First-principles data

With DFT-r2SCAN, we obtain for RbNdS2 (R-3m) a Wulff shape elongation of 1, an equilibrium morphology flatness of 1.01, a dominant facet family's share of the equilibrium crystal shape (ECS) area of 86.4 %, a mean surface energy of the equilibrium morphology of 0.40 J/m² and a particle sphericity from the Wulff construction of 0.84.

Calculations on the Fe-Ga compound Fe4Ga (I4/m, #87) with DFT-r2SCAN yield a Wulff shape elongation of 1.096, an equilibrium morphology flatness of 1, a dominant facet family's share of the equilibrium crystal shape (ECS) area of 32 %, a mean surface energy of the equilibrium morphology of 2.06 J/m², an E_f of a 5 nm nanoparticle of 0.160 eV atom⁻¹ and a particle sphericity from the Wulff construction of 0.96.

With DFT-r2SCAN, we obtain for TiGeO4 (Cmmm, #65) a Wulff shape elongation of 1.32, an equilibrium morphology flatness of 1.365, a dominant facet family's share of the equilibrium crystal shape (ECS) area of 26 %, a mean surface energy of the equilibrium morphology of 1.14 J/m², an E_f of a 5 nm nanoparticle of -2.464 eV atom⁻¹ and a particle sphericity from the Wulff construction of 0.91.

Calculations on HgCdTeSe (R3m, #160) with r2SCAN+rVV10 yield a Wulff shape elongation of 1.02, an equilibrium morphology flatness of 1, a dominant facet family's share of the equilibrium crystal shape (ECS) area of 51 %, a mean surface energy of the equilibrium morphology of 0.32 J/m², an E_f of a 5 nm nanoparticle of -0.319 eV atom⁻¹ and a particle sphericity from the Wulff construction of 0.90.

Calculations on Fe8Si (iron silicide) (I4/mmm, #139) with DFT-r2SCAN yield a Wulff shape elongation of 1.05, an equilibrium morphology flatness of 1, a dominant facet family's share of the equilibrium crystal shape (ECS) area of 28 %, a mean surface energy of the equilibrium morphology of 2.33 J/m², an E_f of a 5 nm nanoparticle of 0.175 eV atom⁻¹ and a particle sphericity from the Wulff construction of 0.97.

With r2SCAN+rVV10, we obtain for HgCd3Se4 (mercury cadmium selenide) (P-43m, #215) a Wulff shape elongation of 1, an equilibrium morphology flatness of 1, a mean surface energy of the equilibrium morphology of 0.42 J/m², an E_f of a 5 nm nanoparticle of -0.503 eV atom⁻¹ and a particle sphericity from the Wulff construction of 0.94.

With DFT-r2SCAN, we obtain for Zr6ZnN (zirconium zinc nitride) (P-1, #2) a Wulff shape elongation of 1.06, an equilibrium morphology flatness of 1.05, a dominant facet family's share of the equilibrium crystal shape (ECS) area of 13 %, a mean surface energy of the equilibrium morphology of 1.679 J/m², an E_f of a 5 nm nanoparticle of -0.257 eV atom⁻¹ and a particle sphericity from the Wulff construction of 0.95.

Calculations on the Y-Mg-In compound Y2Mg3In3 (Pmmm, #47) with r2SCAN+rVV10 yield a Wulff shape elongation of 1.04, an equilibrium morphology flatness of 1.06, a dominant facet family's share of the equilibrium crystal shape (ECS) area of 36 %, a mean surface energy of the equilibrium morphology of 1.179 J/m², an E_f of a 5 nm nanoparticle of -0.215 eV atom⁻¹ and a particle sphericity from the Wulff construction of 0.96.